PBE run on InMnO3 in P63/mmc, No. 194, spin polarisation off finished: calculated Eg = 0.0 eV
LDA run on Sn2NS in P4/mmm, No. 123 finished: calculated Eg = 0.0 eV